Computed values

crystal; symmetry; system; functional; remark; result
SnSi2C3; Imm2; -; PBE0-1/3; doubtful: it includes the strain energy of another functional's geometry; energy relative to the composition-weighted average of SiC and SnC in their F-43m forms 58.01 meV per atom
In3GaN4; Pm; -; DFT-r2SCAN; -; average nearest-neighbor distance at the 4-coordinate N site 2.113 angstrom
La3NiAl5; P-62m; -; DFT-PBEsol; -; "density of electronic states g(E) within roughly 0.2 eV on either side of the Fermi level 0.704 states/eV per atom; Hill-averaged shear modulus G_H 36.75 GPa; polycrystalline Young's modulus (Hill) 93.12 GPa; elastic stiffness constant C11 97.70 GPa; elastic stiffness constant C12 47.41 GPa; elastic stiffness constant C13 51.56 GPa"
Zn2SbTe; Amm2; on the lattice of Cu2SbTe; LDA+SOC; -; "density of electronic states g(E) within roughly 0.2 eV on either side of the Fermi level 0.388 states/eV per atom; average Fermi velocity 7.053 10⁵ m/s"
HfAu4; I4/m; -0.5% uniaxial strain along [001]; PET-OMat-S (machine-learned potential); -; lowest zone-center optical phonon frequency (negative if imaginary) 68.47 cm-1
LaSbO4 (lanthanum orthoantimonate); I4_1/a; -; rMS-RPBEl; -; formation energy -2.19 eV per atom
ScIn2GaO6; P-6m2; -; DFT-PBEsol; -; "directionally averaged long-wavelength refractive index 2.162; linear birefringence (e-ray index minus o-ray index) -0.009"
WAlSe4; C2/m; -; DFT-r2SCAN; without LO-TO splitting; highest optical phonon frequency at Γ 332 cm-1
Zn3SeTe2; Pmm2; -; DFT-r2SCAN; -; calculated lowest direct band-gap energy E_dir 1.418 eV
Mo3CP2; R32; -; DFT-HSE06; doubtful: it includes the strain energy of another functional's geometry; energy relative to the composition-weighted average of MoP and MoC in their P-6m2 forms 201.3 meV per atom
IrNiCuAl3; P4mm; -; DFT (LDA); -; formation energy -0.64 eV per atom
CuIrSnS4; Imma; -; DFT-PBEsol; -; formation energy -0.51 eV per atom